[binary-encounter-Bethe (BEB) theory on G0W0 levels//ωB97X-D3(BJ)] gaseous GeMe(NH2), name: amido(methyl)germanium (remark: this method missed its lab check): total electron-impact ionization cross section at the peak = 10.1 Å²
[binary-encounter-Bethe (BEB) theory on G0W0 levels//ωB97X-D3(BJ)] gaseous WCl3Br2, name: dibromotrichlorotungsten (remark: not checked against measurements): total electron-impact ionization cross section at the peak = 23.8 Å², electron energy at the peak of the ionisation cross section = 66 eV
[binary-encounter-Bethe (BEB) theory on G0W0 levels//ωB97X-D3(BJ)] gaseous GeCl3(OMe), name: trichloro(methoxy)germane (remark: this method missed its lab check): total electron-impact ionization cross section at the peak = 17.2 Å²
[binary-encounter-Bethe (BEB) theory on G0W0 levels//ωB97X-D3(BJ)] gaseous Sb(SiMe3), name: (trimethylsilyl)antimony (remark: this method missed its lab check): total electron-impact ionization cross section at the peak = 18.8 Å²